DFT results

With r2SCAN+rVV10, we obtain for Sc2RuCu (P4/mmm) a volume of 17 Å³/atom. Calculations on ScFe3Si2 (Pmmn) with DFT (r2SCAN) yield a ΔEf of -0.4 eV atom⁻¹. Calculations on SrGeSe2 (Pmc2_1) with hybrid DFT (HSE06) yield a magnetization M of 0.0 Bohr magnetons per atom. With DFT (r2SCAN), we obtain for CaRhBi (Pnma) (non-spin-polarized) a crystallographic density Dx of 8.39 g/cm^3, a cohesion energy of 3.91 eV atom⁻¹ and a DOS at the Fermi level of 0.467 per eV per atom.